DFT results

NbW<sub>2</sub>S<sub>6</sub> [Cm], on the lattice of NbW2Se6 / r2SCAN+rVV10 / mean nearest-neighbour (NN) spacing 2.440 angstrom / mean distance between the sulfur site and the 3 closest atoms 2.460 angstrom
Ti<sub>2</sub>Rh [I4/mmm], +3% uniaxial strain along [001], other dimensions held / r2SCAN meta-GGA / mean nearest-neighbour (NN) spacing 2.700 angstrom / minimum first-shell coordination distance d<sub>min</sub> of Rh 2.700 angstrom / distance from rhodium to the furthest atom in its first coordination sphere 2.700 angstrom
CaH<sub>2</sub> [Fm-3m], +1% biaxial strain in the (001) plane, other dimensions held / HSE06 hybrid DFT / mean nearest-neighbour (NN) spacing 2.365 angstrom / minimum first-shell coordination distance d<sub>min</sub> of Ca 2.365 angstrom / distance from calcium to the furthest atom in its first coordination sphere 2.365 angstrom
Ag<sub>5</sub>PO<sub>4</sub>F<sub>2</sub> [Amm2], +3% uniaxial strain along [100], other dimensions held / HSE06 hybrid DFT / mean nearest-neighbour (NN) spacing 2.006 angstrom / minimum first-shell coordination distance d<sub>min</sub> of F 2.329 angstrom / distance from fluorine to the furthest atom in its first coordination sphere 2.708 angstrom
Heusler FeCo<sub>2</sub>Ge, -3% biaxial strain in the (110) plane, other dimensions held / r2SCAN meta-GGA / mean nearest-neighbour (NN) spacing 2.395 angstrom / minimum first-shell coordination distance d<sub>min</sub> of Fe 2.395 angstrom / distance from iron to the furthest atom in its first coordination sphere 2.444 angstrom
Y2AuPt3 [P4mm], on the lattice of Y2AuAg3 / DFT (PBEsol) / mean nearest-neighbour (NN) spacing 2.953 angstrom / mean distance between the platinum site and the 10 closest atoms 3.007 angstrom
In<sub>2</sub>SeS [P-6m2], +2% biaxial strain in the (0001) plane, other dimensions held / r2SCAN+D3(BJ) / mean nearest-neighbour (NN) spacing 2.604 angstrom / minimum first-shell coordination distance d<sub>min</sub> of In 2.562 angstrom / distance from indium to the furthest atom in its first coordination sphere 2.805 angstrom
LuHI<sub>2</sub> [P6<sub>3</sub>/mmc], on the lattice of LaHI2 / rev-vdW-DF2 / mean nearest-neighbour (NN) spacing 2.787 angstrom / mean distance between the lutetium site and the 3 closest atoms 2.426 angstrom
RbErS<sub>2</sub> [P6<sub>3</sub>/mmc], on the lattice of CsErS2 / DFT (PBEsol) / mean nearest-neighbour (NN) spacing 2.908 angstrom / mean distance between the rubidium site and the 6 closest atoms 3.390 angstrom
Al<sub>4</sub>B<sub>2</sub>N<sub>4</sub>AsP [Cm], on the lattice of Ga4B2N4AsP / r2SCAN meta-GGA / mean nearest-neighbour (NN) spacing 1.812 angstrom / mean distance between the aluminum site and the 3 closest atoms 1.963 angstrom
Ni<sub>3</sub>Pt<sub>4</sub>Cu [P4/mmm], +3% uniaxial strain along [001], other dimensions held / DFT (PBEsol) / mean nearest-neighbour (NN) spacing 2.637 angstrom / minimum first-shell coordination distance d<sub>min</sub> of Pt 2.625 angstrom / distance from platinum to the furthest atom in its first coordination sphere 2.694 angstrom
Hf<sub>4</sub>B<sub>2</sub>GeZn [P-6m2], on the lattice of Hf4C2GeZn / r2SCAN meta-GGA / mean nearest-neighbour (NN) spacing 2.441 angstrom / mean distance between the boron site and the 6 closest atoms 2.305 angstrom
RbCrS<sub>2</sub>O<sub>8</sub> [P-3], +3.6% shear strain between [0001] and [1-100] / HSE06 hybrid DFT / mean nearest-neighbour (NN) spacing 1.626 angstrom / minimum first-shell coordination distance d<sub>min</sub> of S 1.439 angstrom / distance from sulfur to the furthest atom in its first coordination sphere 1.473 angstrom
FeCoPI, two-dimensional (2D) nanosheet, +1% biaxial strain in its plane / r2SCAN meta-GGA / mean nearest-neighbour (NN) spacing 2.234 angstrom / vertical distance between the top and bottom atoms 2.639 angstrom
InYAl<sub>2</sub>N<sub>4</sub> [P3m1], +3% biaxial strain in the (0001) plane, other dimensions held / DFT (PBEsol) / mean nearest-neighbour (NN) spacing 2.013 angstrom / minimum first-shell coordination distance d<sub>min</sub> of Y 2.166 angstrom / distance from yttrium to the furthest atom in its first coordination sphere 2.324 angstrom
AsSbSeTe<sub>2</sub>, two-dimensional (2D) nanosheet / DFT (PBEsol) / mean nearest-neighbour (NN) spacing 2.837 angstrom / vertical distance between the top and bottom atoms 7.000 angstrom / unit-cell edge length a 4.032 angstrom / mean distance between the arsenic site and the 6 closest atoms 2.809 angstrom
ZnY2Pd3 [P4/mmm], +2% biaxial strain in the (001) plane, other dimensions held / r2SCAN meta-GGA (remark: doubtful: the k-mesh, or the interpolation on it, may be too coarse) / mean nearest-neighbour (NN) spacing 2.881 angstrom / minimum first-shell coordination distance d<sub>min</sub> of Pd 2.703 angstrom / distance from palladium to the furthest atom in its first coordination sphere 3.042 angstrom
HfMoS3Te [P3m1], on the lattice of HfZrS3Te / r2SCAN+rVV10 / mean nearest-neighbour (NN) spacing 2.580 angstrom / mean distance between the molybdenum site and the 6 closest atoms 2.518 angstrom
Rb<sub>2</sub>AgF<sub>5</sub> [P4/mmm], -1.5% uniaxial strain along [100], other dimensions held / r2SCAN meta-GGA / mean nearest-neighbour (NN) spacing 2.267 angstrom / minimum first-shell coordination distance d<sub>min</sub> of Rb 2.947 angstrom / distance from rubidium to the furthest atom in its first coordination sphere 3.032 angstrom
Au<sub>3</sub>NbS<sub>3</sub>Se [R3m], on the lattice of Ag3NbS3Se / DFT (PBEsol) / mean nearest-neighbour (NN) spacing 2.417 angstrom / mean distance between the gold site and the 4 closest atoms 2.526 angstrom
Ta<sub>4</sub>VW [C2/m], +0.75% shear strain between [010] and [001] / r2SCAN meta-GGA / mean nearest-neighbour (NN) spacing 2.752 angstrom / minimum first-shell coordination distance d<sub>min</sub> of Ta 2.750 angstrom / distance from tantalum to the furthest atom in its first coordination sphere 3.343 angstrom
CH<sub>4</sub>N<sub>2</sub>Se [Pmc2<sub>1</sub>], on the lattice of CH4N2S / HSE06+D3 / mean nearest-neighbour (NN) spacing 1.159 angstrom / avg. 1NN shell distance (Se site) 1.864 angstrom
Ti<sub>2</sub>I<sub>5</sub>Br [Amm2], +3% biaxial strain in the (001) plane, other dimensions held / HSE06+D3 / mean nearest-neighbour (NN) spacing 2.694 angstrom / minimum first-shell coordination distance d<sub>min</sub> of Br 2.520 angstrom / distance from bromine to the furthest atom in its first coordination sphere 2.520 angstrom
In<sub>4</sub>Al<sub>3</sub>P<sub>5</sub>Bi<sub>2</sub> [R3m], on the lattice of In4Ga3P5Bi2 / r2SCAN meta-GGA / mean nearest-neighbour (NN) spacing 2.680 angstrom / avg. 1NN shell distance (Al site) 2.588 angstrom